Formula & Symmetry & Case & Functional & Result \\
\hline
AlGa3InSb5 & R3m, rhombohedral & (0001) in-plane biaxial strain of +2%, no out-of-plane cell relaxation & GAM & elastic strain energy 6.863 meV per atom; average of the two in-plane principal stresses (tension taken as positive) 1.720 GPa \\
HfW2O8 & P-3m1 & +0.8% biaxial strain in the (0001) plane & r²SCAN+D3(BJ) & elastic strain energy 0.770 meV per atom; average of the two in-plane principal stresses (tension taken as positive) 0.940 GPa \\
Al3PSb2 & I-4m2, tetragonal & biaxial ε_∥ = +0.5%, (110) plane & r2SCAN meta-GGA & elastic strain energy 0.416 meV per atom; average of the two in-plane principal stresses (tension taken as positive) 0.504 GPa \\
TiNBr & R-3m, rhombohedral & uniaxially strained by -3% along [11-20], zero transverse strain & r²SCAN+rVV10 & elastic strain energy 8.523 meV per atom; σ (uniaxial, tension positive) -5.873 GPa \\